According to TASK on r2SCAN+rVV10 geometries, 2H-stacked WSe2 (P63/mmc) in which technetium substitutes for 4.17% of the tungsten atoms (impurity density 6.7×10²⁰ cm⁻³) (bulk layered crystal, periodic array of neutral dopants, at the undoped r2SCAN+rVV10 lattice, site symmetry mm2, no spin-orbit coupling) (remark: not checked against measurements; another form is close in energy, and other methods may prefer it) has an average energy of the next-to-lowest majority-spin Tc d band within the conduction band, from the valence band edge of 2.15 eV, a lowest energy of the second-lowest majority-spin Tc d-like level lying in the conduction band, measured from the valence-band maximum of 1.97 eV, a maximum energy of the second-lowest majority-spin Tc d level within the conduction band above the VBM of 2.38 eV, a filling of the second-lowest majority-spin Tc d level in the conduction band of 0.0 % and a Tc site projection of the second-lowest spin-majority Tc d-derived conduction-band state of 38 %.